Computed values

compound  symmetry  theory  a-axis lattice constant [Å]  b-axis lattice constant [Å]  c [Å]
orthorhombic Ca2 In3  No. 43  DFT-r2SCAN  10.94  16.12  6.420